r2SCAN+D3(BJ) gives monoclinic Ga2AlInTeSe3 [Cm] a lowest optical phonon frequency at Γ (imaginary shown as negative) of 48.47 cm^-1.

PET-OMat-S (machine-learned potential) gives monoclinic VP4 [C2/c] (under biaxial strain of -2.4% in the (100) plane, other dimensions fixed) a lowest optical phonon frequency at Γ (imaginary shown as negative) of 153.8 cm^-1.

PET-OMat-S (machine-learned potential) predicts that triclinic Al2AsPSe6Te2 [P1] has a lowest optical phonon frequency at Γ (imaginary shown as negative) of 36.29 cm^-1.

PET-MAD-S 1.6 (machine-learned potential) gives monoclinic Hg2Cd4Se4TeS [Cm] a lowest optical phonon frequency at Γ (imaginary shown as negative) of 20.68 cm^-1.

Stillinger-Weber (force field) gives cubic Zn3HgS4 [P-43m] a lowest optical phonon frequency at Γ (imaginary shown as negative) of 105.4 cm^-1.

DFT (LDA) gives hexagonal AlGaTi [P-6m2] a lowest optical phonon frequency at Γ (imaginary shown as negative) of 88.66 cm^-1.

DFT-PBEsol gives hexagonal LaKSe2 [P6_3/mmc] a lowest optical phonon frequency at Γ (imaginary shown as negative) of 30.93 cm^-1, an average ε∞ of 5.438, a long-wavelength index of refraction (isotropic average) of 2.332 and a double refraction (ne − no) of -0.324.

DFT-PBEsol predicts that orthorhombic VS [Pnma] has a lowest optical phonon frequency at Γ (imaginary shown as negative) of 131.1 cm^-1.

HSEsol predicts that cubic SnAuIn [F-43m] has a lowest optical phonon frequency at Γ (imaginary shown as negative) of 117.2 cm^-1.

DFT-r2SCAN gives rhombohedral ZnGeN2 [R-3m] a lowest optical phonon frequency at Γ (imaginary shown as negative) of 95.68 cm^-1, an average lattice thermal conductivity at 300 K of 6.877 W/m-K, a κ_lat ⊥ c at 300 K of 8.123 W/m-K and a mean phonon thermal conductivity κph at 300 K, excluding phonon-isotope scattering of 7.001 W/m-K.

DFT-PBEsol gives cubic RhV6Si [Pm-3] a lowest optical phonon frequency at Γ (imaginary shown as negative) of 168.4 cm^-1.

DFT-PBEsol predicts that orthorhombic ZnHg2MgTe4 [Pmm2] (cell parameters taken from CdHg2ZnTe4) has a lowest optical phonon frequency at Γ (imaginary shown as negative) of 23.70 cm^-1.

PET-OMat-S (machine-learned potential) gives trigonal IrLiCs2Br6 [P-3m1] a lowest optical phonon frequency at Γ (imaginary shown as negative) of 33.65 cm^-1.

HSE06+D3(BJ) predicts that trigonal PtTiS3Te [P3m1] (cell parameters taken from ZrPtS3Te) (remark: doubtful) has a lowest optical phonon frequency at Γ (imaginary shown as negative) of 32.98 cm^-1.

DFT-r2SCAN predicts that monoclinic RhBa4AsBrCl [P2/m] (under uniaxial strain of +2% in the [010] direction, other dimensions fixed) has a lowest optical phonon frequency at Γ (imaginary shown as negative) of 21.96 cm^-1.

HISS predicts that tetragonal GaIrMg [I4mm] (remark: doubtful: differences from other cells or methods may come from unequal k-meshes, smearings or other settings) has a lowest optical phonon frequency at Γ (imaginary shown as negative) of 179.1 cm^-1.

EAM (force field) predicts that 4H hexagonal Ag (under biaxial strain of -2% in the (0001) plane) has a lowest optical phonon frequency at Γ (imaginary shown as negative) of 51.58 cm^-1.

DFT (LDA) predicts that cubic CaSiF6 [Fm-3m] has a lowest optical phonon frequency at Γ (imaginary shown as negative) of -32.98 cm^-1, an average ε∞ of 1.887, a long-wavelength index of refraction (isotropic average) of 1.373 and a double refraction (ne − no) of 0.000.

DFT-PBEsol gives cubic IrPbNaH6 [F-43m] a lowest optical phonon frequency at Γ (imaginary shown as negative) of 66.50 cm^-1, an average ε∞ of 5.786, a long-wavelength index of refraction (isotropic average) of 2.405 and a double refraction (ne − no) of 0.000.

DFT-r2SCAN predicts that α-Zn2V2O7 [C2/c] (-0.5% uniaxial strain along [001]) has a lowest optical phonon frequency at Γ (imaginary shown as negative) of 72.95 cm^-1, an average ε∞ of 4.151 and a long-wavelength index of refraction (isotropic average) of 2.037.

DFT-r2SCAN gives monoclinic ZrNaAsO5 [C2/c] a lowest optical phonon frequency at Γ (imaginary shown as negative) of 54.29 cm^-1, an average ε∞ of 3.349 and a long-wavelength index of refraction (isotropic average) of 1.830.

DFT-PBEsol gives hexagonal Al2Ag3Cu3 [P-62m] a lowest optical phonon frequency at Γ (imaginary shown as negative) of 52.34 cm^-1, an ab-plane electron-phonon resistivity at 300 K of 9.017 μΩ·cm, a c-axis resistivity due to electron-phonon scattering at 300 K of 6.484 μΩ·cm, a λe-ph of 0.215 and a 300 K electron mean free path of 20.32 nm.

DFT-PBEsol gives 2H-InAs (uniaxially strained by +0.8% along [0001]) a lowest optical phonon frequency at Γ (imaginary shown as negative) of 39.11 cm^-1.

PET-OMAD-S (machine-learned potential) gives orthorhombic Nb5Si [Cmmm] (cell parameters taken from Nb5Ga) a lowest optical phonon frequency at Γ (imaginary shown as negative) of 93.85 cm^-1.

rVV10 predicts that rhombohedral Sb4Se3 [R-3m] has a lowest optical phonon frequency at Γ (imaginary shown as negative) of 28.84 cm^-1.

r2SCAN+D3(BJ) gives monoclinic NbMoVS6 [Cm] (under biaxial strain of +2% in the (001) plane) a lowest optical phonon frequency at Γ (imaginary shown as negative) of 118.9 cm^-1.

r2SCAN+D3(BJ) gives trigonal Nb2HfTe6 [P-31m] a lowest optical phonon frequency at Γ (imaginary shown as negative) of 76.20 cm^-1.

DFT (LDA) gives tetragonal Zr3Mg [I4/mmm] (under biaxial strain of +1.5% in the (001) plane) a lowest optical phonon frequency at Γ (imaginary shown as negative) of 115.4 cm^-1.

HISS gives B20 AlPt a lowest optical phonon frequency at Γ (imaginary shown as negative) of 99.22 cm^-1.

DFT-r2SCAN predicts that tetragonal HgMgS2 [P-4m2] has a lowest optical phonon frequency at Γ (imaginary shown as negative) of 51.74 cm^-1, an average lattice thermal conductivity at 300 K of 2.796 W/m-K, a κ_lat ⊥ c at 300 K of 3.436 W/m-K, a c-axis component of the lattice thermal conductivity tensor at 300 K of 1.515 W/m-K and a mean phonon thermal conductivity κph at 300 K, excluding phonon-isotope scattering of 2.837 W/m-K.

DFT-PBEsol gives Rb3LaCl6 [R-3] a lowest optical phonon frequency at Γ (imaginary shown as negative) of 50.15 cm^-1, an average ε∞ of 2.456, a long-wavelength index of refraction (isotropic average) of 1.567 and a double refraction (ne − no) of 0.021.

SevenNet-0 (machine-learned potential) predicts that Cu5InF8 [I-4] has a lowest optical phonon frequency at Γ (imaginary shown as negative) of -79.38 cm^-1.